At the r2SCAN level, O incorporated on the N sublattice (O_N) (site 1 of 3) in orthorhombic ordered Zr₀.₁₂₅Ti₀.₈₇₅N (space group Cmmm, #65) (1 in 16) shows a substitution energy E_sub of -1.68 eV.

At the r2SCAN+rVV10 level, Zr substituting for Zn in wurtzite ZnS (space group P63mc) (1 in 18) shows a substitution energy E_sub of 1.03 eV.